Calculated properties

Calculations on a two-dimensional (2D) nanosheet of molybdenum diselenide with DFT-PBE yield a calculated direct band gap of 1.448 eV.

With DFT (r2SCAN), we obtain for ordered LiBr0.75Cl0.25 (Pm-3m) (sheared by +1.12% between the [001] and [110] axes) a calculated direct band gap of 6.093 eV.

Calculations on Sn3GeSi2N8 (Pm) (biaxially strained by -1.5% in the (001) plane) with DFT-PBEsol yield a calculated direct band gap of 1.335 eV.

With PBE0@PBE, we obtain for LaLuO2S (P3m1) (biaxially strained by -0.75% in the (0001) plane) a calculated direct band gap of 5.034 eV.

With DFT (LDA), we obtain for a two-dimensional (2D) nanosheet of HfSSe a calculated direct band gap of 1.435 eV.

Experiment gives Si3N4 (Fd-3m) a band gap of 5.05 eV (γ, spinel). With DFT-PBE, we obtain for gamma-silicon nitride a calculated direct band gap of 3.429 eV.

Calculations on Hf2ZrSn3N8 (P1) with HSE06@PBE yield a calculated direct band gap of 2.283 eV.

Calculations on CdZn2SSe2 (P3m1) (at 1.5 GPa) with DFT-PBEsol yield a calculated direct band gap of 1.173 eV.